Calculated properties

FeCu4S4 (I-42m), Mn substituting for Fe, 1 in 4 by HSE -> electronic DOS in a window of about ±0.4 eV centered on the Fermi energy 0.268 states/eV per atom, spin polarisation near the Fermi level 76.76 %, net spin magnetic moment per cell 15 μ_B, largest on-site spin moment 3.892 μ_B
Pt2CuAl6 (Immm) by HSE -> electronic DOS in a window of about ±0.4 eV centered on the Fermi energy 0.344 states/eV per atom
Co2B (I4/mcm), Mg substituting for Co, 1 in 16 by r²SCAN -> electronic DOS in a window of about ±0.4 eV centered on the Fermi energy 0.658 states/eV per atom, spin polarisation near the Fermi level -60.37 %, net spin magnetic moment per cell 18.6 μ_B, largest on-site spin moment 1.531 μ_B
Hf3Ta4C7 (R-3m, rhombohedral) by HSE -> electronic DOS in a window of about ±0.4 eV centered on the Fermi energy 0.201 states/eV per atom
PbNbF6 (Fm-3m, cubic), Ta incorporated on the Nb sublattice, 1-in-4 replacement by r²SCAN -> electronic DOS in a window of about ±0.4 eV centered on the Fermi energy 1.016 states/eV per atom
MgSc2Ru4Al (P4/mmm, tetragonal), neutral missing Ru atom, 32-atom simulation cell by WC -> electronic DOS in a window of about ±0.4 eV centered on the Fermi energy 0.997 states/eV per atom
TiAu8 (I4/mmm, tetragonal) by r²SCAN -> electronic DOS in a window of about ±0.4 eV centered on the Fermi energy 0.645 states/eV per atom
TiMoCoAl (F-43m, cubic), W incorporated on the Mo sublattice, 1-in-8 replacement by optB86b-vdW -> electronic DOS in a window of about ±0.4 eV centered on the Fermi energy 1.202 states/eV per atom, spin polarisation near the Fermi level -2.45 %, net spin magnetic moment per cell 21.54 μ_B, largest on-site spin moment 1.284 μ_B
Mg2Hf2Pt3 (R-3m) by HSE -> electronic DOS in a window of about ±0.4 eV centered on the Fermi energy 0.358 states/eV per atom
BaNiGe (Pnma, orthorhombic) by optB88-vdW -> electronic DOS in a window of about ±0.4 eV centered on the Fermi energy 0.621 states/eV per atom
MoPt2Si3 (Pmc21), Ir substituting for Pt (10-fold site), 1 in 8 by optPBE-vdW -> electronic DOS in a window of about ±0.4 eV centered on the Fermi energy 0.202 states/eV per atom
Ru3PtAl4 (R-3m, rhombohedral), neutral Al-on-Ru antisite defect (8-fold site), 32-atom simulation cell by LAK -> electronic DOS in a window of about ±0.4 eV centered on the Fermi energy 0.183 states/eV per atom